wurtzite ZnO (P63mc), Sn on Zn's site next to interstitial H, net spin 0 μB at charge +3 and 1 μB at charge +2, in a metastable form at charge +3 by HISS (remark: one charge is never the lowest (negative U); the pair isn't bound at some charges; one vibration describes it poorly; such barriers missed their lab check, and real ones can be far lower) => height of the crossing point above the initial-state minimum in the configuration coordinate diagram, hole capture at q = +2 0.00 eV
Si-I, substitutional Au atom adjacent to a substitutional Sb atom, charge +1, spin 1/2, about Cs symmetry, nucleus: Si with 4 Si at 2.35 to 2.37 Å, 7.81 Å from the atom with the most spin, mean of 2 alike by DFT-HSE06 (remark: the ground state is unsure; the isotropic part lacks core polarization) => ²⁹Si HFC A_xx (principal value of smallest magnitude) -6.97 MHz, intermediate-magnitude principal value of the ²⁹Si hyperfine tensor -7.36 MHz, ²⁹Si principal hyperfine coupling constant of largest magnitude -14.1 MHz
gaseous Ir(hfac)(CO), name: carbonyl(hexafluoroacetylacetonato)iridium by G0W0@ωB97X-D3(BJ)//ωB97X-D3(BJ) (remark: not checked against measurements) => electron binding energy of occupied level 7, numbered downward from the highest with degenerate levels taken together 13.3 eV, electron binding energy of occupied level 8, numbered downward from the highest with degenerate levels taken together 15.2 eV, electron binding energy of occupied level 9, numbered downward from the highest with degenerate levels taken together 15.3 eV, electron binding energy of occupied level 10, numbered downward from the highest with degenerate levels taken together 15.6 eV, electron binding energy of occupied level 11, numbered downward from the highest with degenerate levels taken together 15.8 eV, electron binding energy of occupied level 12, numbered downward from the highest with degenerate levels taken together 16.0 eV
BN (F-43m), Mg dopant on a B site, spin-1/2 defect with charge 0 in a roughly C_3v configuration by PBEsol on HSE06 geometries => net unpaired spin on all boron atoms combined 0.04 electrons, net unpaired spin on all magnesium atoms combined 0.02 electrons, net unpaired spin on all nitrogen atoms combined 0.94 electrons
amorphous oxide of In and Ga in the atomic ratio 3:1, In atom (bonded to 6 O at 2.10 to 2.27 Å), quenched structure 7, no defects by DFT-r2SCAN (remark: such values missed their lab check, which had only other elements; a learned potential made the glass; the sign means little, as η is near 1) => indium-115 quadrupolar coupling C_Q -169 MHz, EFG asymmetry parameter η 0.93
Ru(0001) slab with H adatoms in threefold fcc sites at full monolayer coverage, Hf atom (in a molecule with no bond to the surface; bonded to 4 O) of intact adsorbed Hf(OMe)4, at a coverage of 0.99/nm² by PBEsol ΔSCF on r2SCAN+rVV10 geometries (remark: its lab check passed, but had no case like this; its calibration, in a metal, may not carry over; the hole is probably overscreened in this small cell; less sure for a transition metal in a compound) => Hf 4f7/2 core-level binding energy relative to E_F (calibrated against one experimental peak) 15.78 eV
OH-terminated m-HfO₂(001) (7.6 bridging OH nm⁻²), Cl atom (in AlCl2; bonded to Al) of the adsorbed product of the step O-H* + AlCl3 → O-AlCl2* + HCl, at a coverage of 0.95/nm² by r2SCAN on r2SCAN+rVV10 geometries (remark: the product may have lower forms) => atoms-in-molecules (AIM) charge on Cl in the ground state -0.82 e, Cl Bader charge (core-hole state, incl. hole charge) 0.03 e, ΔN_Bader of the adsorbate (core-hole state minus ground state, overestimates charge transfer) 0.14
Si diffusion along the Σ9 (114)[1-10] symmetric tilt grain boundary in bcc W by DFT-r2SCAN (remark: this method missed its lab check) => [1-10] diffusion activation energy, migration plus any defect formation 2.11 eV